[HSE06 hybrid DFT] diamond cubic silicon [No. 227], interstitial zinc atom, charge +1, spin 1/2, about Td symmetry, nucleus: Si with 4 Si at 2.35 to 2.36 Å, 4.54 Å from the atom with the most spin, mean of 12 alike (remark: probably depends on the cell's size; the isotropic part lacks core polarization): ²⁹Si A-tensor principal component of least magnitude = -2.06 MHz, middle principal silicon-29 HFC value by magnitude = -2.18 MHz, silicon-29 hyperfine interaction along the principal axis of strongest coupling = -4.93 MHz